Calculated properties

Calculations on laurionite-type PbOHBr with r2SCAN yield an ε_s of 23.6.

With r2SCAN and r2SCAN+rVV10, we obtain for ordered BaTe0.75Se0.25 [Cmmm] an ε_s of 11.7.